{"compound": "4H-SiC", "space_group": "P63mc", "system": "Be on Si's site, site 2b at 1/3 2/3 0.25", "expt.": "SiC (phase not stated): defect level above the valence band = 0.42 eV (for Be, Hall mobility, acceptor, one of two levels of double acceptor, simplified analysis, Hall measurements), defect level above the valence band = 0.6 eV (for Be, Hall mobility, acceptor, one of two levels of double acceptor, simplified analysis, Hall measurements)", "method": "r2SCAN with HSE06 band edges", "remark": "further charges may be stable", "transition level ε(1−/2−) measured from the VBM [eV]": 1.25, "transition level ε(1−/2−) measured down from the CBM [eV]": 1.90}
{"compound": "CaAgP", "space_group": "#189", "system": "La_Ca defect", "method": "r2SCAN with HSE06 band edges", "transition level ε(1+/0) measured from the VBM [eV]": 0.15, "transition level ε(1+/0) measured down from the CBM [eV]": 0.01}